At the DFT-HSE06 level, SnWO₄ [P2₁3, #198] shows a calculated Eg (direct) of 4.74 eV, a calculated band gap including spin-orbit coupling of 4.55 eV and a calculated lowest direct energy gap with spin–orbit effects of 4.55 eV. As measured, SnWO4 (P213) has a band gap of 2.7 eV (β (cubic), direct, approximate) and a band gap of 2.6 eV (β, cubic).
At the r2SCAN+rVV10 level, Ba₂Sc₂Ge₂O [I4/mmm, #139] shows an absorptive part of the interband relative permittivity at 0.5 eV of 17, an absorptive part of the interband relative permittivity at 0.75 eV of 19, an absorptive part of the interband relative permittivity at 1 eV of 14, an absorptive part of the interband relative permittivity at 1.25 eV of 12, an absorptive part of the interband relative permittivity at 1.5 eV of 13 and an absorptive part of the interband relative permittivity at 2 eV of 9.8.
At the DFT-HSE06 level, Rb4AuBr3 [Cmmm] shows a calculated Eg (direct) of 3.95 eV, a calculated band gap including spin-orbit coupling of 3.89 eV and a calculated lowest direct energy gap with spin–orbit effects of 3.89 eV.
At the DFT-r2SCAN level, MgAu₅In₂ [I4/mmm, #139] shows a ⟨V_Bader⟩(Mg) of 5.8 Å^3, a ⟨V_Bader⟩(Au) of 21.9 Å^3 and a ⟨V_Bader⟩(In) of 16.9 Å^3.
According to DFT-r2SCAN, NiAs-type IrSn has a R at λ = 450 nm of 50 %, a R at λ = 550 nm of 54 %, a R at λ = 633 nm of 58 % and a R at λ = 650 nm of 59 %.
At the r2SCAN+rVV10 level, C₈H₄ClNO₂Te [P2₁/c, #14] shows a N 2p electron count per atom (filled states) of 3.0, an occupied N 2p band center relative to the valence band maximum of -4.82 eV, a Te 5s electron count per atom (filled states) of 1.8, an occupied Te 5s band center relative to the valence band maximum of -10.38 eV, a Te 5p electron count per atom (filled states) of 3.1 and an occupied Te 5p band center relative to the valence band maximum of -2.78 eV.
According to DFT-r2SCAN, Ta6IrSn [Pm-3] has a Ta 5d electron count per atom (filled states) of 4.1, a centre of gravity of the occupied Ta 5d states with respect to the Fermi energy of -2.41 eV, an Ir 5d electron count per atom (filled states) of 7.7, a centre of gravity of the occupied Ir 5d states with respect to the Fermi energy of -3.57 eV, a Sn 5s electron count per atom (filled states) of 1.2 and a centre of gravity of the occupied Sn 5s states with respect to the Fermi energy of -9.13 eV.
According to DFT-r2SCAN, AgAu₂Bi [P4/mmm, #123] has a lightness (L*) of 83, a CIELAB red-green coordinate a* of 3, a yellowness (b*) of 2 and a C*ab of 4.
According to r2SCAN+rVV10, Rb₃K₃MgCl₈ [R3̄m, #166] has a hole eff. mass (ab plane) of 7.4 m0 and a hole effective mass along c of 4.7 m0.
According to DFT-r2SCAN, MgPdAuIn [F4̄3m, #216] has an absorptive part of the interband relative permittivity at 0.5 eV of 53, an absorptive part of the interband relative permittivity at 0.75 eV of 24, an absorptive part of the interband relative permittivity at 1 eV of 7.5, an absorptive part of the interband relative permittivity at 1.25 eV of 3.6, an absorptive part of the interband relative permittivity at 1.5 eV of 2.1 and an absorptive part of the interband relative permittivity at 2 eV of 3.7.
At the r2SCAN shifted to the HSE06 gap level, CuTaO₃F [P1̄, #2] shows a refractive index n (λ → ∞) of 1.90, an electronic part of the relative permittivity (εel) of 3.62, a refractive index at a wavelength of 589 nm of 1.94, a Δn(λ → ∞) of 0.224, a birefringence at 589 nm of 0.243 and an Abbe's number of 35.
At the DFT-r2SCAN level, CaAgZnGe₂ [I4̄m2, #119] shows an Ag 4d electron count per atom (filled states) of 9.8, a centre of gravity of the occupied Ag 4d states with respect to the Fermi energy of -5.55 eV, a Zn 3d electron count per atom (filled states) of 10, a centre of gravity of the occupied Zn 3d states with respect to the Fermi energy of -7.81 eV, a Ge 4s electron count per atom (filled states) of 1.6 and a centre of gravity of the occupied Ge 4s states with respect to the Fermi energy of -9.05 eV.
At the r2SCAN+rVV10 level, Sr₂Bi₂Te₅ [P3̄m1, #164] shows a K/G of 1.64, a speed of longitudinal sound waves of 3.05 km/s, a transverse elastic wave velocity vt of 1.77 km/s, an average speed of sound of 1.96 km/s, a Debye temperature θD of 177 K and a minimal lattice thermal conductivity (k_min) of 0.34 W/mK.
At the DFT-r2SCAN level, MgInGaO4 [Imma] shows a mean atomic volume of 11.3 Å3/atom.
At the DFT-r2SCAN level, Cs₄UO₂(CO₃)₃ [C2/c, #15] shows a C46 of -3.4 GPa.
At the r2SCAN+rVV10 level, Mn₂TaSe₆ [C2/m, #12] shows a C46 of 7.8 GPa.
According to DFT-r2SCAN, ThRu₂GeSi [I4mm, #107] has an average interband ε₂ between 800 and 2500 nm of 15.
At the DFT-r2SCAN level, Y₃Cu₂Zn₉ [Immm, #71] shows an absorptive part of the interband relative permittivity at 0.5 eV of 85, an absorptive part of the interband relative permittivity at 0.75 eV of 61, an absorptive part of the interband relative permittivity at 1 eV of 47, an absorptive part of the interband relative permittivity at 1.25 eV of 36, an absorptive part of the interband relative permittivity at 1.5 eV of 27 and an absorptive part of the interband relative permittivity at 2 eV of 17.
At the DFT-r2SCAN level, Fe₂Pt₃Cu₂ [Cmmm, #65] shows a nearest-neighbour Cu–Cu distance of 2.34 Å, a nearest-neighbour Fe–Cu distance of 2.53 Å, a nearest-neighbour Pt–Cu distance of 2.63 Å and a nearest-neighbour Pt–Pt distance of 2.70 Å.
According to DFT-r2SCAN, Ti5In2Sn [I4/mmm] has a shear modulus G of 62.3 GPa, an E-modulus of 156 GPa, a Poisson's coefficient ν of 0.25, a crystallographic density Dx of 6.55 g cm⁻³, a K of 105 GPa and a universal anisotropy of 1.1.
According to DFT-r2SCAN, Ag3Sc3ZrS8 [R-3m] has a heat of formation of -1.48 eV per atom.
According to r2SCAN+rVV10, C3H5N5O3Zn [Cc] has a C44 of 12.9 GPa, a C55 of 8.3 GPa, a C66 of 27.2 GPa, a C15 of 11.8 GPa, a C25 of 1.0 GPa and a C35 of 6.1 GPa.
At the DFT-r2SCAN level, Ni2MnGa [Fm-3m] shows a magnetic moment per atom of 1.19 μ_B/atom. Measurements on it find a saturation moment per atom of 1.04 μB (L21, spontaneous magnetisation at 4.2 or 5 K).
According to r2SCAN+rVV10, CuUBr₆ [C2, #5] has a volume magnetization μ0M of 0.047 T.